Calculated properties

a free-standing Hf0.5Zr0.5O2 slab (parent phase: monoclinic P21/c, orientation: (-111), cation layers: 6) (Hf/Zr alternate-plane ordering, clean, 2 Sc-for-Hf substitution and 1 V_O per 44 Å² surface unit cell, dopants in the surface cation plane) was studied in r2SCAN+rVV10 (remark: not checked against measurements), where its mean effective coordination number of Sc equals 5.3, its mean bond length of Sc equals 2.107 Å, its mean Bader charge of Sc equals 2.09 e, its shortest distance from Sc to Sc equals 3.26 Å, its shortest distance from Sc to O vacancy equals 2.25 Å and its mean change in the bond vectors far from the dopants equals 0.00 Å.

Within rev-vdW-DF2, the band of the symmetric Si-O stretch of O bonded to Ga and Si (mixed with the Ga-O stretch of O bonded to Ga and Si; one mode per cell) at the reacting site after the step O-H* + O-Si(SiCl3)Cl2* → (O)2Si(SiCl3)Cl* + HCl (earlier: Si2Cl6 binds at O-H and loses Cl as HCl; SiCl3 = trichlorosilyl) on a-InGaZnO4 (6.9 OH/nm²) (1.2 nm² surface cell) (remark: one small patch, and a learned potential made the glass; the product may have lower forms) is found to have a mean length of the stretching bonds of 1.622 Å.

A germanium dopant on a magnesium site in cubic CdMg3Te4 in #215 (chemically ordered alloy, growth conditions giving the lowest formation energy, Δμ(Ge) = 0 eV, Δμ(Mg) = -1.92 eV with respect to elemental Ge and Mg) was studied in r2SCAN+rVV10 with HSE06 band edges (remark: not checked against measurements), where its formation energy with Fermi level at valence band top (charge +2) equals -0.86 eV, its formation energy with Fermi level at valence band top (charge +1) equals -0.18 eV, its formation energy with Fermi level at valence band top (charge 0) equals 0.96 eV, its formation energy with Fermi level at valence band top (charge -1) equals 3.83 eV, its formation energy with Fermi level at valence band top (charge -2) equals 7.03 eV and its formation energy with Fermi level in mid gap equals 0.96 eV.

Within r2SCAN ΔSCF on r2SCAN+rVV10 geometries, an S atom (bonded to O and 2 Cl, and to Ir of the surface) of intact adsorbed SOCl2 on Ir(111) slab with a p(2×2) array of O adatoms in threefold fcc positions (¼ monolayer) (surface concentration Γ = 0.98 nm⁻²) (remark: at best metastable, as a reacted form is lower) is found to have a core-level S 2p3/2 binding energy (from the Fermi level, calibrated to one measured line) of 165.78 eV.

Within HSE06 on r2SCAN geometries, cubic BN (F-43m) with Mg on 3.12% of the B sites (2.7×10²¹ cm⁻³) (periodic array of neutral dopants, at the undoped r2SCAN lattice, no spin-orbit coupling) (remark: not checked against measurements) is found to have a computed band gap of the undoped host of 5.785 eV.

Within HSE06, oxygen interstitial close to the amorphous HfO2/amorphous InGaZn4O7 interface (a-InGaZn4O7 at 0.1 Å from interface 2, charge state +2: 2 O, charge state -2: 1 Ga + 1 Hf + 1 Zn) (remark: one site in one model; shallow levels aren't counted) is found to have a stable charge with the Fermi level at the VBM of amorphous InGaZn4O7 of 2 e and a stable charge with the Fermi level at the CBM of amorphous InGaZn4O7 of -2 e.

the aqueous cleavage of the Si-Br bond of Si(SiH3)3-Br (a cluster model of silicon after a halogen's etch) by HF2⁻ (1 further explicit water, etchant at 1 mol/L, associative path) was studied in PBE0-D3(BJ)/SMD//B3LYP-D4 (remark: this method missed its lab check; rough, as its top isn't a saddle; with so few waters the barrier may be far off), where its Gibbs energy barrier at 25 °C (largest rise from the reactants or any minimum reached first) equals 36.3 kJ/mol and its log10 of the Eyring rate per bond in s⁻¹ (25 °C, 1 mol/L of etchant) equals 6.4.

A random distribution of Ir on the W sublattice of cubic tungsten (W) in #229 (concentration of 12.0 per 100 host sites) was studied in LDA on PBEsol geometries, where its density of states at the Fermi level equals 0.67 states/(eV atom).

the reaction Rh(hfac)* → Rh* + hfac* on Rh(100) (hfac: hexafluoroacetylacetonate) was studied in r2SCAN+rVV10//rev-vdW-DF2 (remark: the same calculation in rev-vdW-DF2 missed its lab check; a bond is so stretched that an adsorbate may be little more than its pieces), where its activation barrier from the adsorbed reactant equals 0.31 eV.

Within HSE06-D3(BJ)//r2SCAN+rVV10, the reaction H* + H* → H2(g) (recombinative desorption) at two top atoms that face each other across a trough (Ga-H and As-H) on otherwise clean GaAs(110) surface (1.35 nm² supercell) (remark: r2SCAN+rVV10 missed its lab check on barriers) is found to have an activation barrier of 0.73 eV and a reverse barrier (from the adsorbed products) of 1.02 eV.

An O atom (bonded to 1 In and 3 Zn; 3.43 Å from the defect) at an O vacancy (charge 0; the missing O was bonded to 2 In and 2 Zn; nearest metals In at 1.6 Å, Zn at 1.8 Å, In at 2.3 Å, Zn at 2.5 Å and Zn at 3.4 Å) in amorphous oxide with a metal composition of In:Ga:Zn = 2:1:3 was studied in LAK on r2SCAN geometries (remark: such values missed their lab check; a learned potential made the glass), where its quadrupole coupling C_Q of ¹⁷O equals 1.45 MHz.

Cu-doped ZnTe (F-43m, 6.25% of Zn sites substituted, 1.1×10²¹ cm⁻³) (neutral dopants in a periodic supercell, lattice constants fixed at the undoped r2SCAN+rVV10 values, without SOC) was studied in TASK on r2SCAN geometries (remark: not checked against measurements), where its number of free holes per dopant equals 1.

Within r2SCAN+rVV10, the band of the O-H stretch of hydrogen-bonded OH bonded to two Al (the higher in wavenumber of 2 such; one mode per cell) at the reacting site after the step O-H* + HfCl4 → O-HfCl3* + HCl on amorphous Al2O3 with 7.2 OH per nm² (1.1 nm² cell) (remark: such values missed their lab check in r2SCAN+rVV10; one small patch, and a learned potential made the glass; other bonds also changed, which the equation doesn't show; the product may have lower forms; rough for a hydrogen-bonded group) is found to have an anharmonic wavenumber (Morse estimate) of 3274 cm-1.

Al on Zr's site next to Ti on Hf's site in HfZrO4 in Pc (polar orthorhombic phase, Hf and Zr in alternate (001) planes, charge -2, spin 1/2, about C1 symmetry, nucleus: Hf with 7 O at 2.02 to 2.31 Å, 3.78 Å from the atom with the most spin) was studied in DD-PBE0 on HSE06 geometries (remark: hardly checked against measurements for such a metal; the isotropic part lacks core polarization), where its isotropic ¹⁷⁷Hf hyperfine coupling a equals 2.83 MHz and its axial ¹⁷⁷Hf hyperfine coupling b (A∥ = a + 2b) equals 0.27 MHz.

Within DD-r2SCAN, the complex formed by a silicon dopant on a gallium site and an iron dopant on a gallium site in hexagonal gallium(III) nitride (charge-state-specific ground-state geometry) (remark: not checked against measurements) is found to have a lowest principal value of the elastic dipole (positive if it expands the crystal) (charge +1, Fermi level at the valence band top) of -7.7 eV, a middle principal value of the elastic dipole (positive if it expands the crystal) (charge +1, Fermi level at the valence band top) of -4.2 eV and a highest principal value of the elastic dipole (positive if it expands the crystal) (charge +1, Fermi level at the valence band top) of -3.2 eV.

the first transition state in the aqueous cleavage of the Si-N bond of SiF2-NH in the ring SiF2NH(SiH2NH)3 (a cluster model of silicon nitride) by water (helped by H3PO4) (3 further explicit waters, etchant at 1 mol/L, associative path; at this point: Si-O forms) was studied in B3LYP-D4/C-PCM, where its Si-N distance (bond to the leaving group) equals 1.711 Å, its magnitude of the imaginary frequency equals 105 cm-1, its Si-O distance (forming bond) equals 2.332 Å and its angle between the forming bond and the bond to the leaving group equals 81 degrees.